{"compound": "Ni3Si", "space_group": "I-4", "method": "r2SCAN meta-GGA", "bulk modulus B [GPa]": 211}
{"compound": "AcNi2As2", "space_group": "P4/nmm", "method": "r2SCAN meta-GGA", "calculated density [g cm⁻³]": 9.12, "decomposition energy ΔEd (compound minus competing phases) [meV per atom]": 26, "crystal binding energy relative to isolated atoms [eV per atom]": 4.57, "DOS(EF) [per eV per atom]": 0.44}
{"compound": "Cs₂Cu₂SnSe₂S₂", "space_group": "C2/m", "method": "r2SCAN+rVV10", "magnetization M [Bohr magnetons per atom]": 0.00}
{"compound": "FrAc₂SbTe₂", "space_group": "P3̄m1", "method": "r2SCAN+D4", "calculated density [g cm⁻³]": 6.64, "decomposition energy ΔEd (compound minus competing phases) [meV per atom]": 6}
{"compound": "Ti₄Sn₂N₃", "space_group": "P3̄m1", "method": "r2SCAN meta-GGA", "magnetization M [Bohr magnetons per atom]": 0.00}
{"compound": "hafnium carbodiimide", "space_group": "Pbcn", "method": "r2SCAN meta-GGA", "volume per atom [A^3/atom]": 16.1}
{"compound": "Mn₃Ru₅OsSn₃", "space_group": "P3m1", "method": "r2SCAN meta-GGA", "enthalpy of formation [eV per atom]": -0.16}
{"compound": "TlAgZnSiS₄", "space_group": "I4̄", "method": "HSE06 hybrid DFT", "calculated Eg [eV]": 2.37}
{"compound": "Mg₂NiZn₃(101̄1) surface", "space_group": "R3̄m", "method": "the study of adsorption in HSE06+D4 (starting from r2SCAN's structures)", "ΔE_H* (HSE06+D4) [eV]": -0.38}
{"compound": "LaWB₄", "space_group": "P2/m", "method": "r2SCAN+rVV10", "calculated density [g cm⁻³]": 8.79, "crystal binding energy relative to isolated atoms [eV per atom]": 6.81}
{"compound": "beta-BiFeO3", "space_group": "Pnma", "system": "(120) surface", "method": "r2SCAN+U", "surface energy σ [J/m^2]": 0.75}
{"compound": "GdGa₁₈B₅N₂₄", "space_group": "P1", "method": "HSEsol", "enthalpy of formation [eV per atom]": -0.65}
{"compound": "CmBO3", "space_group": "R-3c", "method": "r2SCAN meta-GGA", "shear modulus G [GPa]": 46, "E [GPa]": 123}
{"compound": "vanadium diphosphide(110) surface", "space_group": "I4/mcm", "method": "r2SCAN meta-GGA", "surface energy σ [J/m^2]": 1.17}
{"compound": "CoNi₄Sb₄Te(010) surface", "space_group": "Cmcm", "system": "slab: large", "method": "r2SCAN meta-GGA", "r²SCAN ΔE_ads(H) [eV]": -0.34, "r²SCAN ΔE_ads(S) [eV]": -0.11, "r2SCAN-calculated ΔΔE_ads(H − S) [eV]": -0.23}
{"compound": "Nd₂Bi₂Ti₃O₁₂(100) surface", "space_group": "Aea2", "method": "the study of adsorption in HSE06 (starting from r2SCAN's structures)", "HSE06 adsorption energy of H [eV]": 0.07}